Calculated properties

Compound & Space group & Functional & Computed band gap [eV] \\
\hline
rubidium silver selenide (RbAgSe) & Cmcm & r2SCAN+rVV10 & 2.03 \\